Simulation summary

Ni2 Pd6 Ti1 (space group No. 12) | r2SCAN meta-GGA | formation enthalpy -0.3 eV per atom
Gd1 H2 I4 La1 (space group No. 187) | r²SCAN+rVV10 | formation enthalpy -1.4 eV per atom